Computed values

compound	case	method	remark	isotropic ²⁷Al hyperfine coupling a [MHz]	axial ²⁷Al hyperfine coupling b (A∥ = a + 2b) [MHz]
wurtzite AlN	(Ga_Al–Li_Al) defect complex, charge 0, spin 1, about Cs symmetry, nucleus: Al with 4 N at 1.87 to 1.92 Å, 1.92 Å from the atom with the most spin	r2SCAN on HSE06 geometries	the isotropic part lacks core polarization	-11.6	0.52